Mg3Co4Ge3 (space group I4/mmm) | r²SCAN (remark: the magnetic order is undecided) | magnetization M 0.25 μ_B/atom
trigonal BaMg2P2 (space group P-3m1, trigonal) | r²SCAN | magnetization M 0.00 μ_B/atom
tetragonal CuVN2 (space group I-42d, tetragonal) | r²SCAN | magnetization M 0.00 μ_B/atom
cubic HoIr3 (space group Pm-3m, cubic) | GGA-PBEsol (remark: 4f moments left out) | magnetization M 0.00 μ_B/atom